| compound | symmetry | system | functional | theoretical occupied-unoccupied gap [eV] |
|---|---|---|---|---|
| ordered GaP0.25Sb0.75 | Amm2 | neutral interstitial hydrogen atom, 32-atom cell | LAK | 0.000 |
| In2AsSb | P3m1 | neutral Cu interstitial, 36-atom cell | GGA-PBEsol | 0.000 |
| AlGa2As2Sb | Imm2 | neutral aluminum monovacancy, 30-atom cell | GGA-PBEsol | 0.000 |
| 2H-InAgO2 | - | tin replacing indium, 1 in 8 | GGA-PBE | 0.000 |
| ordered Cd0.5Zn0.5S | P3m1 | neutral interstitial zinc, 36-atom cell | HSE06@PBE | 1.423 |
| Ge2Si | P3m1 | Ga substituting for Si (site 1 of 2), under +4.5% of biaxial strain in the (0001) plane ({111} on the underlying cubic axes), 1 in 8 | DFT-LDA | 0.000 |
| Rh3YC | Pm-3m | - | GGA-PBE | 0.000 |
| Pb2SSe | R-3m | - | GGA-PBEsol | 0.185 |